Calculated properties

Q: What does r2SCAN ΔSCF on r2SCAN+rVV10 geometries give for a surface Ge atom (bonded to 3 Ge, and to Hf of the adsorbate; 0.3 Å below the adsorbate-free surface's top heavy atom) beside the adsorbed product of the step HfCl4 → HfCl3* + Cl* on bare Ge(100), with buckled dimers (p(2×2)) (coverage 0.78 per nm²) (remark: its lab check passed, but had no case like this; a 3p hole stands in for the 3d one; the product may have lower forms)?
A: The Ge 3d5/2 binding energy (referenced to the vacuum level of the adsorbate-free surface, calibrated to one measured line) is 33.50 eV, the Ge 3d5/2 CLS relative to the substrate component is -0.30 eV, the Ge 3d5/2 CLS in the initial-state approximation, relative to the substrate peak is -0.27 eV and the Ge 3d5/2 core-level shift from the substrate line (final-state part only) is -0.03 eV.